We ran optB88-vdW on rhombohedral Al₅P₂As₂Bi [R3m, rhombohedral] (-1.5% (0001) biaxial strain, out-of-plane dimension fixed) and found that its density of states within about 0.2 eV of the Fermi level is 0.089 states/eV per atom, its energy relative to the unstrained cell is 5.473 meV/atom and its mean in-plane stress, positive in tension is -2.453 GPa.
We ran DFT (r2SCAN) on cubic ScPdNi₄ [F4̄3m, cubic] (ε = +3% along [110], all other strain components zero) and found that its density of states within about 0.2 eV of the Fermi level is 1.104 states/eV per atom, its energy relative to the unstrained cell is 9.917 meV/atom and its uniaxial stress, positive in tension is 7.976 GPa.
We ran DFT (r2SCAN) on Nb2MoCu [P4/mmm] and found that its density of states within about 0.2 eV of the Fermi level is 0.801 states/eV per atom, its mean Fermi velocity is 3.505 10⁵ m/s, its Drude plasma energy (mean over directions) is 5.334 eV, its Drude plasma energy (in the basal plane) is 5.177 eV, its Drude plasma energy (along c) is 5.636 eV and its resistivity times mean free path, ρλ (mean over directions) is 8.490 10⁻¹⁶ Ω m².
When orthorhombic AlNb₂Mo₃ [Cmmm, orthorhombic] is calculated with DFT (LDA), the density of states within about 0.2 eV of the Fermi level is 0.811 states/eV per atom.
When rhombohedral Al₅N₂As₂Sb [R3m, rhombohedral] is calculated with DFT (r2SCAN) (remark: doubtful), the density of states within about 0.2 eV of the Fermi level is 0.173 states/eV per atom.
We ran LDA (VWN) on rhombohedral TaNiSi₄ [R3̄m, rhombohedral] and found that its density of states within about 0.2 eV of the Fermi level is 0.452 states/eV per atom.
We ran hybrid DFT (HSE06) on tetragonal LaScPt₂Zn [I4̄m2, tetragonal] (+3% isotropic strain within the (001) plane) and found that its density of states within about 0.2 eV of the Fermi level is 0.561 states/eV per atom, its energy relative to the unstrained cell is 14.49 meV/atom and its mean in-plane stress, positive in tension is 3.420 GPa.
We ran TPSS on cubic thorium mononitride (ThN) [Fm3̄m, cubic] (in the unit cell of ScN) and found that its density of states within about 0.2 eV of the Fermi level is 0.372 states/eV per atom and its mean Fermi velocity is 9.798 10⁵ m/s.